Simulation summary

| Compound | Symmetry | System | Method | Remark | Result |
|---|---|---|---|---|---|
| beta-Ga2O3 | C2/m | Os(Ga) defect, charge +2, spin 3/2, on the Ga site with 6 O at a mean 2.00 Å, about Cs symmetry, nucleus: Ga with 4 O at 1.81 to 1.93 Å, 3.47 Å from the atom with the most spin, mean of 2 alike | DFT-HSE06 | the isotropic part lacks core polarization | isotropic hyperfine parameter a(⁶⁹Ga) 7.31 MHz; anisotropic part (A∥ − a_iso)/2 of the ⁶⁹Ga hyperfine interaction 0.95 MHz |
| hydroxylated monoclinic HfO2 (-111) facet with 2.3 terminal OH and 2.3 μ-OH groups per nm² | - | surface O atom (bonded to 3 Hf, and to Si of the adsorbate; 1.0 Å below the adsorbate-free surface's top heavy atom) beside intact adsorbed SiH3Cl, areal coverage of 0.76 per square nanometer | r2SCAN on r2SCAN+rVV10 geometries | partly dissociated, with a bond stretched by over 18%; at best metastable, as a reacted form is lower | Bader atomic charge q(O) in the electronic ground state -1.52 e; Bader charge on core-ionised O, counting the hole's positive charge -0.91 e |